Simulation summary

Q: What does transition-state theory on r2SCAN+rVV10 (no better than guessing on published processes) give for the initial uptake of tris(tert-butoxy)(hydroxy)silane with no inhibitor on bare Cu(111) surface versus a methylated amorphous SiO<sub>2</sub> surface used to model SiOCH, with 2.8 Si-CH<sub>3</sub> and 1.4 OH per nm² (precursor at 10 Pa) (remark: this method missed its lab check on sticking probabilities; first steps on ideal surfaces, not a film's selectivity; one patch of a glass that a learned potential made; the slab may have a lower form; this approach missed its lab check on selectivity)?
A: The log10 of the uptake rate on Cu(111) over that on SiOCH (150 °C) is 9.9, the log10 of the uptake rate on Cu(111) over that on SiOCH (250 °C) is 9.1 and the log10 of the uptake rate on Cu(111) over that on SiOCH (350 °C) is 8.2.